DFT-r2SCAN gives Zn2Ir3Sr2 in C2/m a field gradient Vzz (Sr) of 7.68 ×10²¹ V/m², a field gradient's asymmetry (Sr) of 0.47, a quadrupole coupling size (Sr) of 56.6 MHz, a highest NQR line (Sr) of 9.26 MHz, a field gradient Vzz (Zn) of 5.59 ×10²¹ V/m² and a field gradient's asymmetry (Zn) of 0.98.

DFT-r2SCAN gives Zn3Co2Y in Imma an electrons per atom (filled shells, Y 4d) of 2.5, a band centre from the Fermi level (filled shells, Y 4d) of -2.31 eV, an electrons per atom (filled shells, Co 3d) of 8.0, a band centre from the Fermi level (filled shells, Co 3d) of -1.98 eV, an electrons per atom (filled shells, Zn 3d) of 10 and a band centre from the Fermi level (filled shells, Zn 3d) of -7.40 eV.

DFT-r2SCAN gives Fe6LiGe6 in P6/mmm a largest spin moment within a sphere of 2.41 μB and a best other order less best altermagnet of -74 meV per magnetic atom.

r²SCAN+U gives MnK3BrF6 in P4/mbm a site moments (Mn) of 2.51 μB.

DFT-r2SCAN gives PdPt7Ge2Bi2 in I4/mmm a resistivity times mean free path along worst axis of 53.4 ×10⁻¹⁶ Ω m².

DFT-r2SCAN predicts that CsAlMo2O8 (cesium aluminum molybdate) in P-3m1 has an electron mass (in the ab plane) of 5.3 m_e and an electron mass (along c) of 4.8 m_e.

r²SCAN+U predicts that Al2CeLaO6 in R32 has an electron density of states mass of 42 m_e, an effective density of conduction states at 300 K of 6.8e+21 per cm³, a distance to the next conduction band of its spin of 0.00 eV, a distance to the conduction bottom of the other spin of 0.29 eV, a hole density of states mass of 14 m_e and an effective density of valence states at 300 K of 1.3e+21 per cm³.

r²SCAN+SOC predicts that SiPF in P3m1 has a valence spin splitting of 8 meV and a conduction spin splitting of 0.00 meV.